DFT results

H–Si(100)(2×1) with one Si–H bond per dimer atom, band of the antisymmetric C-H stretch of CH3 bonded to N (mixed with the antisymmetric C-H stretch of CH3 bonded to C; the higher in wavenumber of 2 such; 2 modes per cell) at the reacting site after the step Si-H* + Mo(NtBu)2(NMe2)2 → Si-Mo(NtBu)2(NMe2)* + HNMe2, 1.2 nm² cell by rev-vdW-DF2 (remark: not checked against measurements; the product may have lower forms) -> IR intensity per cell with the field normal to the surface 2.2 km/mol
amorphous 1:3:6 indium-gallium-zinc oxide, O atom (bonded to 1 In, 2 Ga and 1 Zn; 3.11 Å from the defect) at an O vacancy (charge 0; the missing O was bonded to 2 Ga and 1 Zn; nearest metals Ga at 1.5 Å, Ga at 1.6 Å, Zn at 2.4 Å, Ga at 3.3 Å and Zn at 3.5 Å) by HSE06 on r²SCAN geometries (remark: such values missed their lab check; a learned potential made the glass) -> ¹⁷O quadrupole coupling C_Q (eQV_zz/h) -2.97 MHz
Al in Fm-3m, randomly placed Hf atoms on Al sites, 2.9 per 100 lattice sites, atoms at rest, averaged over directions by r²SCAN + Kubo-Greenwood on PBEsol geometries -> electrical resistivity in the T → 0 limit 13.4 μΩ-cm, ρ_res/c (c = defect concentration) 4.6 μΩ cm per % of sites
zincblende GaP, substitutional Hg on the Ga site, charge -1, atom: Ga with 4 P at 2.32 to 2.37 Å, 3.9 Å from the defect by PBEsol ΔSCF on r²SCAN geometries (remark: such values missed their lab check, which had only other elements; one k-point can split like atoms by about 0.3 eV) -> Ga 2p XPS chemical shift relative to the defect-free host -0.33 eV